Computed values

DFT-LDA run on tetragonal Sc2TiPt9 (P4/mmm, #123), V_Pt^0 defect (site 2 of 4), 24-atom cell, chemical potentials of the pure elements (remark: doubtful: it includes the strain energy of another functional's geometry) finished: formation energy = 2.48 eV
mBEEF run on UNi4Al (F-43m), neutral Ni-on-Al antisite, 24-atom cell, from the pure elements (remark: doubtful: it includes the strain energy of another functional's geometry) finished: formation energy = 0.25 eV
r2SCAN+SOC run on monoclinic Sc6Pd5In (C2/m, #12), V_Pd^0 defect (site 3 of 3), 24-atom cell, chemical potentials of the pure elements (remark: doubtful: it includes the strain energy of another functional's geometry) finished: formation energy = 2.24 eV
PET-OMat-S (machine-learned potential) run on TiPt4Ni3Si8 (Pm), neutral Ti-on-Ni antisite (site 2 of 3), 32-atom cell, from the pure elements finished: formation energy = -0.10 eV
r2SCAN meta-GGA run on In4Al3AsSb6 (P1), neutral Sb vacancy (site 2 of 6), 28-atom cell, from the pure elements finished: formation energy = 3.06 eV
GGA-PBEsol run on tetragonal ThIr2Ge2 (P4/nmm, #129), V_Ir^0 defect (5-fold site), 40-atom cell, chemical potentials of the pure elements finished: formation energy = 1.70 eV
r2SCAN meta-GGA run on orthorhombic Ba2Pd3As3 (Immm, #71), V_Pd^0 defect (site 2 of 4), 32-atom cell, chemical potentials of the pure elements finished: formation energy = 0.90 eV
r2SCAN+D3(BJ) run on orthorhombic Ba2Lu2O5 (Ima2, #46), Li_i^0 defect, 36-atom cell, chemical potentials of the pure elements finished: formation energy = 0.90 eV
PET-OMat-S (machine-learned potential) run on rhombohedral BaMgAuZn (R3m, #160), Mg_Au^0 defect, 32-atom cell, chemical potentials of the pure elements finished: formation energy = 1.71 eV
MACE-MPA-0 (machine-learned potential) run on tetragonal RbNaMg2P2 (P4mm, #99), V_Rb^0 defect, 24-atom cell, chemical potentials of the pure elements finished: formation energy = 1.27 eV
PET-OMat-S (machine-learned potential) run on monoclinic BaSr2Mg (C2/m, #12), Sr_Ba^0 defect, 32-atom cell, chemical potentials of the pure elements finished: formation energy = 0.01 eV
PET-OMat-S (machine-learned potential) run on Mo9Pt2Ag (P2/m), neutral Pt-on-Mo antisite (site 1 of 4), 24-atom cell, from the pure elements finished: formation energy = -0.73 eV
SevenNet-0 (machine-learned potential) run on orthorhombic Fe2Pt3Ni3 (Pmmm, #47), V_Ni^0 defect (site 3 of 3), 32-atom cell, chemical potentials of the pure elements finished: formation energy = 0.84 eV
SCAN+rVV10 run on tetragonal V2Al (I4/mmm, #139), neutral vanadium-on-aluminum antisite defect, 27-atom simulation cell, Al-rich chemical potentials (remark: doubtful: it includes the strain energy of another functional's geometry) finished: formation energy = 1.14 eV
r2SCAN meta-GGA run on Zr4SnPN2 (P-6m2), neutral O interstitial, 32-atom cell, from the pure elements finished: formation energy = -2.56 eV
BEEF-vdW run on Pt3TeS2Se3 (P3m1), neutral Pt-on-Se antisite (site 2 of 3), 36-atom cell, from the pure elements (remark: doubtful: it includes the strain energy of another functional's geometry) finished: formation energy = 0.84 eV